DFT results

formula & symmetry & theory & V/N [Å3/atom] \\
\hline
LiBa2O6Br & Fm-3m, cubic & LDA & 12.5 \\
TaVSi3C5 & Cm, monoclinic & SevenNet-l3i5 (machine-learned potential) & 11.4 \\